Calculations on Cmc21 Si2N2O(010) on P-3m1 Tm2O2S(0001), fit 3 with r²SCAN+rVV10 yield a work of interfacial separation of 2.27 J/m², a shortest interfacial contact distance of 1.65 Å and an interfacial dipole energy of 1.89 eV.

Calculations on a fcc Pb(100)/monoclinic CaGa4O7(110) junction with r²SCAN+rVV10 yield a shortest interfacial contact distance of 2.27 Å and an interfacial dipole energy of -0.480 eV.